With DFT-r2SCAN, we obtain for lithium niobite (LiNbO2) a ΔHf of -2.55 eV/atom.
Calculations on Cl12FeRb4Sb (space group P4/mmm, #123) with r²SCAN+U+rVV10 yield a volumetric mass density of 3.20 g/cc and a formation energy ΔEcp relative to the most competing phases of -38 meV/atom.